Simulation summary

Ta4MoRuC2N4 (Cm) | r2SCAN | shortest distance from Ru to its first shell of neighbours: 2.037 Å | longest distance from Ru to its first shell of neighbours: 2.538 Å
TaMoRu2Ni2Si6 (Cm) | r2SCAN | shortest distance from Ru to its first shell of neighbours: 2.425 Å | longest distance from Ru to its first shell of neighbours: 2.544 Å